With HSE06, we obtain for palmierite-type strontium orthovanadate a ΔE<sub>f</sub> of -3.0 eV per atom.

With r2SCAN, we obtain for Zr<sub>3</sub>B<sub>2</sub>N<sub>2</sub> (#187) a ΔE<sub>f</sub> of -1.5 eV per atom.

With r²SCAN+rVV10, we obtain for RbErSbF7 (Cmcm) a ΔE<sub>f</sub> of -3.4 eV per atom.

Calculations on Bi<sub>2</sub>CoFeO<sub>6</sub> (#146) with HSE06 yield a ΔE<sub>f</sub> of -1.3 eV per atom.

Calculations on TiSnO<sub>4</sub> (#30) with r2SCAN yield a ΔE<sub>f</sub> of -2.6 eV per atom.

With r²SCAN+rVV10, we obtain for Ba<sub>5</sub>O<sub>4</sub> (#71) a ΔE<sub>f</sub> of -2.5 eV per atom.

Calculations on YWO<sub>4</sub> (#65) with r²SCAN+U yield a ΔE<sub>f</sub> of -2.9 eV per atom.

Calculations on Bi2Sb (Imma) with r²SCAN+rVV10 yield a ΔE<sub>f</sub> of 0.0 eV per atom.